Computed values

Task: estimate the r²SCAN result for Y2RhAu (P4/mmm).
Answer: bulk modulus B0 104 GPa

Q: What does r²SCAN give for MoIrP (Pnma)?
A: The bulk modulus B0 is 267 GPa.

Task: estimate the r2SCAN+rVV10 result for C8H7CoN3O2S2 (P-1, no. 2).
Answer: bulk modulus B0 15 GPa

Task: estimate the r2SCAN+rVV10 result for SnGe2As4 (P-42m).
Answer: bulk modulus B0 53 GPa

Q: What does r²SCAN give for LaYCr2C3 (Cm, no. 8)?
A: The bulk modulus B0 is 132 GPa.

Q: What does r²SCAN give for 6H-BaRuO3 (P63/mmc)?
A: The bulk modulus B0 is 147 GPa.

Q: What does r²SCAN give for V2FeNiIr2Al2 (P-4m2, no. 115)?
A: The bulk modulus B0 is 216 GPa.

Q: What does r2SCAN+rVV10 give for ThSiTe (I4/mmm, no. 139)?
A: The bulk modulus B0 is 81 GPa.